First-principles data

With DFT (r2SCAN), we obtain for Pb4SSe2Te in F222, no. 22 an a-axis length of 8.825 Å, a lattice parameter b of 8.826 Å, a c-axis lattice parameter of 12.44 Å, a density of 7.859 g/cm^3 and an average nearest-neighbour interatomic distance of 3.038 Å.
Calculations on the hafnium zirconium oxide Hf2Zr2O in P4/mmm, no. 123 with SevenNet-0 (machine-learned potential) yield an E_form of -1.1 eV/atom.
With hybrid DFT (HSE06), we obtain for the Ta-Mn-Al compound Ta2Mn3Al in P4/mmm, no. 123 a near-Fermi-level density of states (DOS, window half-width ≈ 0.2 eV) of 0.238 states/eV per atom, a spin polarization ratio near the Fermi energy of -61.90 % and a maximum site-projected spin moment of 1.601 μB.
Calculations on SnTeS4 in P2/m (+4.5% shear strain between [100] and [010]) with HSE06+D3 yield an average nearest-neighbour interatomic distance of 2.577 Å, a shortest Sn–neighbor distance in the first coordination shell of 2.563 Å and a longest Sn–X distance (X = first-shell neighbor) of 2.572 Å.
With DFT (LDA), we obtain for CGeSi in Ima2, no. 46 (under 1.5 GPa) a near-Fermi-level density of states (DOS, window half-width ≈ 0.2 eV) of 0.391 states/eV per atom.
With DFT (r2SCAN), we obtain for BaO3Si in P212121, no. 19 ((100)-plane biaxial strain: -3.6%) an atomic volume of 15 A^3/atom.
Calculations on the hafnium zirconium oxide HfZr5O6 in P-62m, no. 189 with hybrid DFT (HSE06) yield an elastic modulus C44 of 145.1 GPa, a Voigt-Reuss-Hill Poisson ratio ν_VRH of 0.240, a polycrystalline longitudinal elastic wave velocity vl of 7.076 km/s, a transverse sound velocity vt of the polycrystalline aggregate of 4.139 km/s and a Debye temperature ΘD from the average sound velocity of 586.2 K.
Calculations on RhCu2Al4 in Cmmm (+2% biaxial strain in the (001) plane) with LAK yield a near-Fermi-level density of states (DOS, window half-width ≈ 0.2 eV) of 0.228 states/eV per atom.
With PBEsol+DMFT, we obtain for the Co-Sn compound CoSn in Pm-3m, no. 221 a largest long-lived d-shell local moment in the paramagnetic state of 0.369 μB, a highest instantaneous on-site magnetic moment of the d electrons of 1.367 μB and a quasiparticle mass enhancement of 1.631.
With Stillinger-Weber (force field), we obtain for Cd2SSeTe2Zn2 in Amm2, no. 38 an atomic volume of 27 A^3/atom.
With PET-OMat-S (machine-learned potential), we obtain for the lithium germanide LiGe2 in R-3m, no. 166 an elastic modulus C44 of 15.56 GPa, a Voigt-Reuss-Hill Poisson ratio ν_VRH of 0.178, a polycrystalline longitudinal elastic wave velocity vl of 3.804 km/s, a transverse sound velocity vt of the polycrystalline aggregate of 2.381 km/s and a Debye temperature ΘD from the average sound velocity of 287.9 K.
Calculations on the titanium vanadium boride TiVB2 in Pmc21, no. 26 (under 10 GPa) with PET-OMAD-S (machine-learned potential) yield an atomic volume of 9 A^3/atom.
With r²SCAN+D4, we obtain for AgClH2O in Pmma, no. 51 a CBM effective mass of 0.38 m0.
Calculations on the Ti-Cu compound Ti5Cu7 in P-3m1, no. 164 with SevenNet-l3i5 (machine-learned potential) (remark: without LO-TO splitting) yield a highest-frequency Γ mode without LO–TO splitting of 355 cm-1.
Calculations on the yttrium germanide Y3Ge7 in Cmmm, no. 65 ((001)-plane biaxial strain: +1.2%) with DFT (r2SCAN) yield a near-Fermi-level density of states (DOS, window half-width ≈ 0.2 eV) of 0.366 states/eV per atom, a total energy per atom referenced to zero strain of 2.468 meV per atom and a mean biaxial stress (tension positive) of 1.569 GPa.
Calculations on the strontium zirconium tin oxide Sr4Zr3SnO12 in P4/mmm, no. 123 (under 2 GPa) with mBJ yield a CBM effective mass of 0.59 m0.
Calculations on C18H14O2Se2 in P-1, no. 2 ((010)-plane biaxial strain: +1.5%) with HSE06+D3(BJ) yield a CBM effective mass of 1.27 m0.
With hybrid DFT (HSE06), we obtain for the scandium indium nitride Sc4In3N7 in I4/mmm, no. 139 (19% unlike-species pairs, I4/mmm ordering) a density of 6.218 g/cm^3, an average nearest-neighbour interatomic distance of 2.245 Å, an a-axis length of 3.222 Å and a c-axis lattice parameter of 32.01 Å.
Calculations on the sodium cadmium tin chloride Na2CdSnCl6 in R3, no. 146 with rMGGAC yield a theoretical Eg (direct) of 3.730 eV.
With TASK, we obtain for As3B5NP in Imm2, no. 44 a theoretical Eg (direct) of 0.734 eV.
Calculations on MgCu2GeSe4 in I-42m with DFT (r2SCAN) yield a theoretical VBM–CBM gap of 0.5 eV.
Calculations on the nickel tantalum chloride NiTa2Cl12 in P-1, no. 2 (uniaxial [100] strain of -2.4%) with rVV10 yield an atomic volume of 23 A^3/atom.
With DFT (r2SCAN), we obtain for the Ca-Ir-In compound CaIr2In7 in I4/mmm, no. 139 an E_form of -0.3 eV/atom.
With MACE-MPA-0 (machine-learned potential), we obtain for the lutetium niobium oxide LuNbO4 in P2/c, no. 13 a G_VRH of 61.39 GPa, a polycrystalline Young's modulus (Hill) of 161.8 GPa, a Voigt-Reuss-Hill Poisson ratio ν_VRH of 0.318, a polycrystalline longitudinal elastic wave velocity vl of 5.498 km/s, a transverse sound velocity vt of the polycrystalline aggregate of 2.840 km/s and a Debye temperature ΘD from the average sound velocity of 412.7 K.